Calculated properties

- CuAu (P-3m1): PBEsol phonon-limited resistivity at 300 K 3.9 μΩ cm; vs experiment: CuAu (Fm-3m): resistivity = 14 μΩ cm (atomically disordered)
- Sb1 Sc2 Zn1 (Amm2, #38), keeping the Y2ZnSb lattice: r2SCAN phonon-limited resistivity at 300 K 67.4 μΩ cm
- Ag3 Pd1 (P63/mmc, #194): r2SCAN phonon-limited resistivity at 300 K 2.0 μΩ cm
- Cu1 Ru2 W1 (Ama2, #40): r2SCAN phonon-limited resistivity at 300 K 33.3 μΩ cm